First-principles data

CuS2Cl (P21/c) / r²SCAN+rVV10 / layer exfoliation energy: 16.5 meV/Å^2 / E_exfoliation: 72 meV atom⁻¹ / monolayer IP: 6.09 eV / electron affinity of an isolated layer: 4.95 eV
MgSrP3O2N5 (P21/c, monoclinic), Sr vacancy / HSE06 / E(-1/-2) - E_VBM: 1.06 eV / E_CBM - E(-1/-2): 4.55 eV
clinosafflorite (CoAs2), As vacancy, Wyckoff position 4e (0.16, 0.13, 0.83), at the chemical potential limit most favorable to the defect / r²SCAN with HSE06 band edges (remark: further charges may be stable) / formation energy ΔE_f with the Fermi level at the center of the bandgap: 2.40 eV
Sc6PS5 (010) (C2/m, monoclinic), top layer Sc2S2, then Sc2PS / r²SCAN / isotropic part of the surface stress tensor (positive for tension): 1.3 N/m
ZrPtBa2O6 (Fm-3m, cubic), Pt antisite on the Zr site / HSE06 / E(-2/-3) - E_VBM: 2.87 eV / E_CBM - E(-2/-3): 0.44 eV / E(-3/-4) - E_VBM: 3.07 eV / E_CBM - E(-3/-4): 0.25 eV
MgTe (P42/mnm), (100) surface, ending in Mg over Te, from the bulk band edges / HSE06 / CBM depth below vacuum: 3.3 eV
diamond cubic Si, Ga at a substitutional site paired with Pt at a substitutional site / HSE06 / E(+1/0) - E_VBM: 0.45 eV / E_CBM - E(+1/0): 0.70 eV / E(0/-1) - E_VBM: 0.76 eV / E_CBM - E(0/-1): 0.38 eV
PdGeO4 (C2/m, monoclinic), substitutional As impurity at the Ge site / r²SCAN+rVV10 with HSE06 band edges (remark: further charges may be stable) / E(+1/0) - E_VBM: 2.08 eV / E_CBM - E(+1/0): 1.04 eV